Formula  Case  Method  Remark  Result
decomposition of surface-bound MoO2I2 to surface-bound MoO2I and I on Mo(321) with 12.6 coadsorbed NH per nm²  1.11 nm² of surface per periodic cell  rev-vdW-DF2  this method missed its lab check on clean surfaces' barriers  TS energy vs. gas-phase reactant -3.63 eV; ΔΔE_TS (covered − clean, each vs. gas phase) 3.24 eV
Ru(chd)(CO)3* → Ru(cyclo[CH2CHCHCHCHCH])(CO)3* + H* (chd = 1,3-cyclohexadiene) on Ru(10-15) with a preadsorbed NH layer of 5.9 per nm²  1.69 nm² cell, chd: 1,3-cyclohexadiene  rev-vdW-DF2  this method missed its lab check on clean surfaces' barriers; the layer rearranges into a higher form than its reference, and a lower one may exist; the search may have missed a lower arrangement of the layer; DFT didn't follow the whole path  TS energy vs. gas-phase reactant -1.37 eV